DFT results

Zr2Co2Sn(100) slab (No. 127), slab thickness = 14.2 Å by LDA → workfunction 3.8 eV
CaFe2SiP, (100) film, about 8 Å thick, with Y for the outermost Ca by r2SCAN (remark: doubtful: this method may have relaxed the cell to another structure than the given one) → workfunction 4.1 eV
MgNi2In4(10-11) slab (No. 166), slab thickness = 3.7 Å by HSE06 → workfunction 4.0 eV
Tl2CrF6(11-20) slab (No. 164), slab thickness = 8.7 Å by PBEsol → workfunction 6.1 eV
Ir3Cu4Al3 (P2/m), (100) surface, 22.5 Å film by r²SCAN+SOC (remark: doubtful: the cells may differ in a second way, such as a distortion that only some of them made, so their differences needn't come from the stated change) → workfunction 4.6 eV
Mg5Rh6Bi, film with its surfaces parallel to the (010) planes, thickness ≈ 13 Å, indexed as {110} in the underlying cubic cell, Zn substituted for the outermost Mg by HSEsol → workfunction 4.7 eV
ScZrRuIn(110) slab (No. 99), slab thickness = 4.5 Å by PBEsol → workfunction 3.9 eV
BaAuAl2Ge(100) slab (No. 107), slab thickness = 13.3 Å by r2SCAN → workfunction 3.4 eV
Nb2WSi2(100) slab (No. 127), slab thickness = 13.1 Å by MS-PBEl → workfunction 4.3 eV
AuZn4Ga (P4/mmm), (110) surface, 9.7 Å film by mTASK → workfunction 3.9 eV
MoRu6, film with its surfaces parallel to the (001) planes, thickness ≈ 12 Å, indexed as {210} in the underlying cubic cell, Fe substituted for the outermost Ru by LDA → workfunction 4.6 eV
CaAg2TeSe4(110) slab (No. 74), slab thickness = 14.1 Å by r2SCAN → workfunction 4.9 eV
HfPd2Au(110) slab (No. 123), slab thickness = 9.7 Å by r2SCAN → workfunction 4.5 eV
RuB2, (110) film, about 7 Å thick, with P for the outermost B by r2SCAN → workfunction 5.1 eV
Bi3Te4, I substituting for Te (6-fold site) in a sheet, 25% I by MS1 (remark: doubtful) → workfunction 4.4 eV
PtB (I4/mmm), (100) surface, 3.8 Å film by TM → workfunction 5.1 eV
MoRh3Zn2(101) slab (No. 123), slab thickness = 8.2 Å by r²SCAN+SOC → workfunction 4.3 eV
LaRuSn, (001) film, about 10 Å thick (on the ordered crystal's own axes), with Lu for the outermost La by r2SCAN → workfunction 3.3 eV
Pt3Ag2(0001) slab (No. 164), slab thickness = 11.8 Å by PBEsol → workfunction 6.0 eV
Ti2V2C3(010) slab (No. 12), slab thickness = 7.5 Å by HISS → workfunction 3.2 eV
RuS, sheet by HISS (remark: doubtful) → workfunction 4.9 eV
ScZr2Co(100) slab (No. 62), slab thickness = 9.2 Å by r²SCAN+rVV10 → workfunction 3.6 eV
SrAgCu, film with its surfaces parallel to the (11-20) planes, thickness of about 11 Å, with substitution of the outermost Ag by Au by PBEsol → workfunction 3.2 eV
MgFe4Sn6(001) slab (No. 121), slab thickness = 9.5 Å by HISS → workfunction 4.5 eV